compound; symmetry; system; method; remark; result
Ca2Zn4InGa3; C222; Li substituting for Zn (site 1 of 3), 1 in 12; DFT-PBEsol; -; substitution energy 0.16 eV
BaPd2SnSb; P21/m; (010) surface, 7.0 Å film; DFT-HSE06; -; calculated band gap 0.00 eV
WPd2; Immm; neutral W vacancy, 27-atom cell; DFT-HSE06; -; density of states within about 0.4 eV of the Fermi level 0.454 states/eV per atom
Fe2Ir; C2/m; (100) face, d_slab = 4.2 Å; DFT-r2SCAN; -; surface energy 2.80 J/m2
FeRuCoNi; Fmmm; -; RPA@PBEsol; doubtful: it includes the strain energy of another functional's geometry; formation energy 0.10 eV/atom
NiSe; R-3m; Sb substituting for Ni, 1 in 14; r2SCAN+D3(BJ); -; density of states within about 0.4 eV of the Fermi level 0.732 states/eV per atom
cubic perovskite BaMoO3; Pm-3m; -; HSE12; -; density of states within about 0.4 eV of the Fermi level 0.265 states/eV per atom
TaO2; P21/c; (001) surface, 5.1 Å film; DFT-HSE06; doubtful: it includes the strain energy of another functional's geometry; surface energy 0.97 J/m2
CsMoTeO6; P312; -; DFT-PBEsol; doubtful: the cells may differ in a second way, such as a distortion that only some of them made, so their differences needn't come from the stated change; calculated band gap 0.00 eV
V7Si; I4/mmm; (100) face, d_slab = 8.4 Å; DFT-HSE06; -; calculated band gap 0.00 eV
Rb2PdF3Br; Amm2; (110) face, d_slab = 9.0 Å; DFT-PBEsol; doubtful: the cells may differ in a second way, such as a distortion that only some of them made, so their differences needn't come from the stated change; surface energy 0.23 J/m2
HfZr3WC5; R3m; Ta_{Hf} center, sublattice concentration 1/4; DFT-HSE06; doubtful: the cells may differ in a second way, such as a distortion that only some of them made, so their differences needn't come from the stated change; density of states within about 0.4 eV of the Fermi level 0.138 states/eV per atom
SbScO3; R3m; -; DFT-r2SCAN; -; "elastic constant C44 25.72 GPa; Poisson's ratio (Hill average) 0.318; longitudinal speed of sound in a polycrystal 5.343 km/s; transverse speed of sound in a polycrystal 2.761 km/s; elastic Debye temperature 374.4 K"
Zr10MnSb5; C2; neutral Sb vacancy (next to 10 Zr), 32-atom cell, from the pure elements; r2SCAN+rVV10; doubtful: it includes the strain energy of another functional's geometry; formation energy 4.61 eV
EuTiO3Cl; -; (100) film, about 9 Å thick; DFT-PBEsol; -; work function 5.50 eV
Ba3Os2RuRh3P6; F222; -; DFT-PBEsol; -; "longitudinal speed of sound in a polycrystal 4.747 km/s; transverse speed of sound in a polycrystal 2.674 km/s; elastic Debye temperature 329.6 K"
Zr3Ga3Al; -; slab cut parallel to the (100) plane, roughly 10 angstroms thick, using the ordered phase's crystallographic axes; DFT (LDA); -; density of states within about 0.2 eV of the Fermi level 0.474 states/eV per atom
ordered ScSe0.8S0.2; I4/m; Cl_{Se} center, sublattice concentration 1/12; DFT-r2SCAN; -; density of states within about 0.4 eV of the Fermi level 0.520 states/eV per atom
CsPbBr3; R-3c; Bi_{Pb} center, sublattice concentration 1/6; DFT-r2SCAN; -; "lattice constant a 8.408 Å; lattice constant c 20.10 Å; mean distance from the doped site to its 6 nearest neighbours 2.931 Å; change in volume per atom 0.112 %"
Ti4AlSiN2; P-6m2; V_{N}^{0} center, relative to the pure elements, supercell of 32 atoms; r2SCAN+D3(BJ)-ATM; -; formation energy 4.75 eV
CaPt3Al2; P6/mmm; -; vdW-DF2; doubtful; density of states within about 0.4 eV of the Fermi level 0.303 states/eV per atom
Fr2VBr6; Fm-3m; In_{V} center, sublattice concentration 1/4; rMS-RPBEl; -; "net spin moment of the cell 2.004 μB; largest spin moment on one atom 0.838 μB"
CaLaInGa; F-43m; (110) face, d_slab = 5.3 Å; DFT-r2SCAN; -; "mean distance to the nearest neighbour 3.141 Å; distance between the film's outermost nuclei 3.421 Å; shortest distance between two atoms 3.061 Å"
Bi3AsS3; P21/m; (010) face, d_slab = 8.2 Å; DFT-r2SCAN; -; ionization potential 5.11 eV